{"compound": "RhCl(CO)2 on Cl/Rh(111) at an Cl precoverage of 6.0 atoms/nm²", "system": "simulation cell of 1.01 nm² in the surface plane", "method": "optB88-vdW//rev-vdW-DF2", "remark": "the same calculation in rev-vdW-DF2 missed its lab check on clean surfaces; an adsorbed state may be short-lived", "chemisorption or physisorption energy (negative if bound) [eV]": -2.40, "E_ads − E_ads(clean surface), positive if weaker [eV]": 1.13}
{"compound": "the aqueous oxidation of the Si-H bond of Si(SiH3)(OH)2-H (a cluster model of silicon) by peracetic acid", "system": "3 further explicit waters, etchant at 1 mol/L, multistep oxidation", "method": "ωB97M-V/C-PCM//B3LYP-D4", "remark": "this method missed its lab check", "relative Gibbs energy of the pre-reactive complex (25 °C, separated reactants as zero) [kJ mol⁻¹]": 17.5, "Gibbs free energy of the first transition state (Si-O bond formation and 3 H transfers) relative to the separated reactants at 25 °C [kJ mol⁻¹]": 80.5, "free energy of intermediate 1 (adduct) at 25 °C with respect to the separated reactants [kJ mol⁻¹]": 60.9, "Gibbs energy ΔG of the 2nd intermediate (addition complex) relative to the infinitely separated reactants at 25 °C [kJ mol⁻¹]": 39.3, "Gibbs energy of the third transition state relative to the separated reactants (H-O forms, Si-H breaks, O-O breaks and 3 H transfers, 25 °C) [kJ/mol]": 108.8, "Gibbs free energy of the product complex relative to the separated reactants at 25 °C [kJ mol⁻¹]": -438.9}
{"compound": "interstitial H near the pseudomorphic Al0.25Ga0.75N/GaN(0001) interface", "system": "0.1 Å into the Al0.25Ga0.75N from interface 2, the N face, (000-1), of GaN against Al0.25Ga0.75N, bonded to 1 Ga + 1 N at charge +1, bonded to 1 Al + 2 Ga at charge -1, Fermi level at the VBM of GaN, against H2 molecules", "method": "DFT-HSE06", "remark": "one site in one model; not checked against measurements", "E_f (q = +1) [eV]": -0.66, "E_f (q = 0) [eV]": 2.98, "E_f (q = -1) [eV]": 4.88}
{"compound": "clean (0001) face of Al2O3 in the alpha phase", "system": "Hf atom (bonded to 4 I, and to 3 O of the surface) of intact adsorbed HfI4, adsorbed at a surface density of 0.73 × 10¹⁴ per cm²", "method": "r²SCAN ΔSCF on r²SCAN+rVV10 geometries", "remark": "its lab check passed, but had no case like this; its calibration, in a metal, may not carry over; at best metastable, as a reacted form is lower; less sure for a transition metal in a compound", "Hf 4f7/2 core-electron binding energy (CEBE) from the adsorbate-free substrate's vacuum level on a scale anchored to one measured line [eV]": 22.47}